Crystal; Symmetry; System; Theory; Remark; Result; experiment
cubic TiO2; Fm-3m, No. 225; -; MACE-MPA-0 (machine-learned potential); -; "modulus of rigidity (Hill average) 84.50 GPa; E_VRH 226.3 GPa; total-energy difference E − E_Pbcn 240.3 meV atom⁻¹; VRH Poisson's ratio 0.339"; "TiO2 (phase not stated): shear modulus = 111 GPa, Poisson's ratio = 0.27; TiO2 (rutile, P42/mnm): Young's modulus = 284.2 GPa (polycrystal, 298 K)"
Ta2SnO6; C2/c; at 5 GPa; DFT-r2SCAN; -; reciprocal of the direction-averaged inverse hole effective mass 1.105 mₑ; -
rhombohedral Mo6Al7; R-3m, No. 166; -; DFT-PBEsol; -; formation enthalpy -0.10 eV/atom; -
B2 IrAl; Pm-3m; +3% uniaxial strain along [110]; DFT-HSE06; -; calculated E_g 0.00 eV; -
Mn2FeAl3; P4/mmm; -; DFT-r2SCAN; -; "electronic density of states near the Fermi level (within about 0.4 eV) 0.602 states/eV per atom; electron spin polarization in an energy window around E_F -5.21 %; highest spin magnetic moment among all atomic sites 2.378 Bohr magnetons"; -
tetragonal Hf2NbGa2; P4/mbm, No. 127; with the lattice vectors of Ta2NbGa2; HSEsol; -; electronic density of states near the Fermi level (within about 0.2 eV) 0.575 states/eV per atom; -
rhombohedral Bi6O8S; R-3, No. 148; at a pressure of 10 GPa; DFT-HSE06; -; calculated lowest direct bandgap 2.788 eV; -
monoclinic Os3Pd4; C2/m, No. 12; -; DFT-HSE06; -; formation enthalpy 0.22 eV/atom; -
trigonal PdNi2Au2In; P3m1, No. 156; -; DFT-PBEsol; -; formation enthalpy -0.06 eV/atom; -
Li3BiO4; I-42m; -; PET-OMat-S (machine-learned potential); -; "elastic constant C44 44.77 GPa; VRH Poisson's ratio 0.270"; -
BaCa3O4; Pm-3m; -; rigid-ion Morse (force field); -; "modulus of rigidity (Hill average) 48.29 GPa; E_VRH 122.5 GPa; elastic constant C11 198.1 GPa; elastic constant C12 33.23 GPa; elastic constant C44 33.23 GPa; VRH Poisson's ratio 0.269"; -
SiSTe; P2/m; -; rVV10; -; mean atomic volume 23.7 A^3/atom; -
rhombohedral V3Al2C2N3; R3m, No. 160; (10-10) in-plane biaxial strain of -2%; DFT-PBEsol; -; mean atomic volume 8.3 A^3/atom; -
U2PN2; I4/mmm; -; MACE-MPA-0 (machine-learned potential); -; formation enthalpy -1.29 eV/atom; -
monoclinic Al4N2PAs; Cm, No. 8; -; DFT-HSE06; doubtful: it includes the strain energy of another functional's geometry; formation enthalpy -0.69 eV/atom; -
rhombohedral RbScSSe; R3m, No. 160; with the lattice vectors of KScSSe; SevenNet-l3i5 (machine-learned potential); -; "modulus of rigidity (Hill average) 28.74 GPa; E_VRH 73.91 GPa; elastic constant C11 91.04 GPa; elastic constant C12 33.08 GPa; elastic constant C13 42.71 GPa; elastic constant C33 101.5 GPa"; -
rhombohedral MgZnPbTiO6; R3, No. 146; with the lattice vectors of MgZnPbMnO6; DFT-r2SCAN; doubtful; effective mass of electrons 0.55 mₑ; -
In4B2P5Sb; P3m1; -; DFT-HSE06; doubtful: it includes the strain energy of another functional's geometry; formation enthalpy 0.14 eV/atom; -
tetragonal Sc5Co4Pd; P4/mmm, No. 123; -; MACE-MPA-0 (machine-learned potential); -; mean atomic volume 15.8 A^3/atom; -
tetragonal Fe5Co2Pd; I-4m2, No. 119; -; DFT-PBEsol; doubtful: the cells may differ in a second way, such as a distortion that only some of them made, so their differences needn't come from the stated change; formation enthalpy 0.05 eV/atom; -
tetragonal PdAu6Sn; I4/mmm, No. 139; -; DFT-HSE06; -; electronic density of states near the Fermi level (within about 0.2 eV) 0.228 states/eV per atom; -
FeCo2Ni2; R3m; -0.75% biaxial strain in the (0001) plane; HSEsol; doubtful: the run may have ended in a false, metastable or unconverged electronic or spin state; "electronic density of states near the Fermi level (within about 0.2 eV) 0.464 states/eV per atom; electron spin polarization in an energy window around E_F -57.82 %; highest spin magnetic moment among all atomic sites 3.047 Bohr magnetons"; -
LaGaTeSe; Pm; -; DFT-PBEsol; -; calculated E_g 0.52 eV; -
Fe4ZnGa3; R-3m; -2.4% uniaxial strain along [1-100], other dimensions held; PBEsol+DMFT; -; "largest screened d-shell local moment in the paramagnetic phase 0.975 Bohr magnetons; instantaneous d-shell moment (maximum over sites) 1.896 Bohr magnetons; QP mass enhancement 2.091"; -